First-principles data

r2SCAN+rVV10 run on one monolayer of Si₂SeTe in the SnS structure type, oriented with Si,Se above and Si,Te below, coherent polarization switching at fixed lattice, s = path length over all atoms (remark: not checked against measurements) finished: armchair component of the metal polar displacement at path length s = 1.14 Å = -0.34 angstrom, armchair component of the metal polar displacement at path length s = 1.29 Å = -0.43 angstrom, armchair component of the metal polar displacement at path length s = 1.47 Å = -0.50 angstrom